Computed values

- Ba₂HfFeO₆ (Fm-3m, #225): GGA-PBEsol density of states N(E) averaged over approximately EF ± 0.2 eV 0.400 states/eV per atom, spin polarisation near the Fermi level -99.93 %, largest atomic spin magnetic moment 1.607 μB
- HfAu2In (Fm-3m): HISS density of states N(E) averaged over approximately EF ± 0.2 eV 0.241 states/eV per atom
- WPd₂ (Immm, #71), (001) plane strained biaxially by +2%: r2SCAN-L density of states N(E) averaged over approximately EF ± 0.2 eV 0.602 states/eV per atom, mean Fermi speed 4.941 10⁵ m/s, energy relative to the unstrained structure 16.00 meV atom⁻¹, direction-averaged in-plane stress σip (positive for tension) 8.615 GPa
- Ag₄AuSn (C2, #5): WC density of states N(E) averaged over approximately EF ± 0.2 eV 0.253 states/eV per atom
- Hf₃S₂Se₂Te₂ (P3m1, #156), (0001) plane strained biaxially by -1.5%: rev-vdW-DF2 density of states N(E) averaged over approximately EF ± 0.2 eV 0.234 states/eV per atom
- NbMo₂ (P4/mmm, #123): HISS (remark: doubtful) density of states N(E) averaged over approximately EF ± 0.2 eV 0.347 states/eV per atom
- Sn₂Si₃C₄Ge (P3m1, #156), -0.5% strain applied along the [11-20] axis: LAK density of states N(E) averaged over approximately EF ± 0.2 eV 0.083 states/eV per atom
- La3As2O (Immm): r²SCAN density of states N(E) averaged over approximately EF ± 0.2 eV 0.302 states/eV per atom
- ScNb2Mn3 (P4/mmm), at 4 GPa: r2SCAN-L (remark: doubtful: the cells may be in different spin or electronic states, so their differences needn't come from the stated change) density of states N(E) averaged over approximately EF ± 0.2 eV 1.220 states/eV per atom, spin polarisation near the Fermi level -22.86 %, largest atomic spin magnetic moment 2.376 μB
- V₄In₂CO (P-3m1, #164): WC density of states N(E) averaged over approximately EF ± 0.2 eV 0.742 states/eV per atom
- PdSiGe (Pmn2₁, #31): LDA density of states N(E) averaged over approximately EF ± 0.2 eV 0.342 states/eV per atom
- Ga₂BAlN₃Sb (Pm, #6), in the Ga₂BAlN₃As lattice: HSE06 density of states N(E) averaged over approximately EF ± 0.2 eV 0.024 states/eV per atom